Compound & Symmetry & Case & Functional & Nearest-neighbour distance d_NN of Mg (neighbour: S), charge +2 [Å] \\
\hline
zinc-blende ZnS & F-43m & interstitial Mg & r2SCAN meta-GGA & 2.34 \\